Cl-doped Σ3 (112)[1-10] symmetric tilt grain boundary of fcc Rh, solute swapped for a Rh atom 3.6 Å from the plane of the boundary, one per 0.71 nm² of boundary area; r2SCAN (remark: this method missed its lab check); segregation energy from a substitutional site in bulk Rh (negative if bound) -0.19 eV